Simulation summary

compound  symmetry  case  method  remark  result
Zr3TiVAg  I4/mmm  -  PBEsol+DMFT  -  largest lasting moment of a d shell in the paramagnet 1.009 μB; largest instantaneous moment of a d shell 2.171 μB; mass enhancement of the quasiparticles 1.413
KVF2Cl2  P4/mmm  -  PBEsol+DMFT  -  largest lasting moment of a d shell in the paramagnet 1.981 μB; largest instantaneous moment of a d shell 2.133 μB
FeSi-type RuGe  -  point defect Mn_{Ru}, on 1 of 16 sublattice sites  PBEsol+DMFT  -  largest lasting moment of a d shell in the paramagnet 4.056 μB; largest instantaneous moment of a d shell 4.194 μB
Zr3Fe2Au  -  slab model of the (101) surface, ~9 Å thick, indexed on the ordered crystal's axes, outermost Fe replaced by Mn  PBEsol+DMFT  -  largest lasting moment of a d shell in the paramagnet 3.657 μB; largest instantaneous moment of a d shell 3.778 μB
CrPt6Ga  P4/mmm  point defect Zn_{Ga}, on 1 of 4 sublattice sites  PBEsol+DMFT  -  largest lasting moment of a d shell in the paramagnet 3.468 μB; largest instantaneous moment of a d shell 3.731 μB
Ruddlesden-Popper Sr3Fe2O6  I4/mmm  Cd substituting for Fe, 1 in 8  PBEsol+DMFT  not the ground state  largest lasting moment of a d shell in the paramagnet 4.607 μB; largest instantaneous moment of a d shell 4.646 μB
YRu2Zn2C  P4/mmm  -  PBEsol+DMFT  -  largest lasting moment of a d shell in the paramagnet 0.057 μB; largest instantaneous moment of a d shell 1.463 μB
Mg6NiO8  Fm-3m  -  PBEsol+DMFT  -  largest lasting moment of a d shell in the paramagnet 0.036 μB; largest instantaneous moment of a d shell 1.172 μB
TiSi3C4  P3m1  vanadium-for-Ti substitution (site 1 of 2), 25% V doping  PBEsol+DMFT  -  largest lasting moment of a d shell in the paramagnet 0.287 μB; largest instantaneous moment of a d shell 1.718 μB
Ti6Sn2O(111)  Fm-3m  thickness t = 4.8 Å  PBEsol+DMFT  -  largest lasting moment of a d shell in the paramagnet 0.351 μB; largest instantaneous moment of a d shell 1.691 μB; mass enhancement of the quasiparticles 1.356
inverse Heusler Fe2CoSi  -  neutral point defect V_{Co}, 32-atom host supercell  PBEsol+DMFT  -  largest lasting moment of a d shell in the paramagnet 2.406 μB; largest instantaneous moment of a d shell 2.659 μB
MnHfAs2  P-3m1  neutral point defect V_{Hf}, 32-atom host supercell  PBEsol+DMFT  -  largest lasting moment of a d shell in the paramagnet 3.783 μB; largest instantaneous moment of a d shell 3.905 μB
Mn2AuC  P6_3/mmc  -  PBEsol+DMFT  -  largest lasting moment of a d shell in the paramagnet 2.486 μB; largest instantaneous moment of a d shell 2.940 μB
CuNi2GeO6  R3  neutral point defect V_{O} (site 2 of 2), 40-atom host supercell  PBEsol+DMFT  -  largest lasting moment of a d shell in the paramagnet 1.726 μB; largest instantaneous moment of a d shell 1.821 μB
RbFeS2O8  P-3  neutral O vacancy (2-fold site), 36-atom cell  PBEsol+DMFT  not the ground state  largest lasting moment of a d shell in the paramagnet 4.731 μB; largest instantaneous moment of a d shell 4.756 μB
L21 NbCo2Al  -  -  PBEsol+DMFT  -  largest lasting moment of a d shell in the paramagnet 0.576 μB; largest instantaneous moment of a d shell 1.709 μB
MnFeS2  P-4m2  2D slab, 4L  PBEsol+DMFT  -  largest lasting moment of a d shell in the paramagnet 2.680 μB; largest instantaneous moment of a d shell 3.157 μB
1T-PdS2  -  -  PBEsol+DMFT  -  largest lasting moment of a d shell in the paramagnet 0.041 μB; largest instantaneous moment of a d shell 1.013 μB; mass enhancement of the quasiparticles 1.039
Fe3Co2Pd  P4/mmm  -  PBEsol+DMFT  -  largest lasting moment of a d shell in the paramagnet 2.616 μB; largest instantaneous moment of a d shell 2.815 μB
Ti2CoPd  P4/mmm  -  PBEsol+DMFT  -  largest lasting moment of a d shell in the paramagnet 0.395 μB; largest instantaneous moment of a d shell 1.651 μB; mass enhancement of the quasiparticles 1.400
KV5S8  C2/m  neutral V vacancy (site 2 of 3), 28-atom cell  PBEsol+DMFT  -  largest lasting moment of a d shell in the paramagnet 0.987 μB; largest instantaneous moment of a d shell 2.006 μB
Co2As2O7  P1  -  PBEsol+DMFT  not the ground state  largest lasting moment of a d shell in the paramagnet 2.871 μB; largest instantaneous moment of a d shell 2.897 μB
TiPt5  Cmmm  (100) surface, 3.9 Å film  PBEsol+DMFT  -  largest lasting moment of a d shell in the paramagnet 0.000 μB; largest instantaneous moment of a d shell 1.523 μB; mass enhancement of the quasiparticles 1.009
TiWO3(100)  C2/m  thickness t = 5.2 Å  PBEsol+DMFT  -  largest lasting moment of a d shell in the paramagnet 0.079 μB; largest instantaneous moment of a d shell 1.209 μB; mass enhancement of the quasiparticles 1.057
NbRhNi  Amm2  Ti substituting for Nb (next to 2 Nb, 4 Ni and 6 Rh), 25% Ti  PBEsol+DMFT  -  largest lasting moment of a d shell in the paramagnet 0.102 μB; largest instantaneous moment of a d shell 1.739 μB
YRhZn4  F-43m  -  PBEsol+DMFT  -  largest lasting moment of a d shell in the paramagnet 0.000 μB; largest instantaneous moment of a d shell 1.124 μB
Ca4MnCu5Ni2As8  I-42m  -  PBEsol+DMFT  -  largest lasting moment of a d shell in the paramagnet 3.456 μB; largest instantaneous moment of a d shell 3.630 μB
Fe3Ni4Pd  Cmmm  -  PBEsol+DMFT  -  largest lasting moment of a d shell in the paramagnet 2.472 μB; largest instantaneous moment of a d shell 2.718 μB
CoCu3Au4In4  P2/m  -  PBEsol+DMFT  -  largest lasting moment of a d shell in the paramagnet 0.319 μB; largest instantaneous moment of a d shell 1.456 μB; mass enhancement of the quasiparticles 1.241
D022 NbAl3  I4/mmm  Pb substituting for Nb, 1 in 9  PBEsol+DMFT  -  largest lasting moment of a d shell in the paramagnet 0.044 μB; largest instantaneous moment of a d shell 1.723 μB
WRh2Co  Amm2  point defect Al_{Co}, on 1 of 8 sublattice sites  PBEsol+DMFT  -  largest lasting moment of a d shell in the paramagnet 0.341 μB; largest instantaneous moment of a d shell 1.513 μB
FeSi2  P4/mmm  Cd substituting for Fe, 1 in 8  PBEsol+DMFT  -  largest lasting moment of a d shell in the paramagnet 0.378 μB; largest instantaneous moment of a d shell 1.626 μB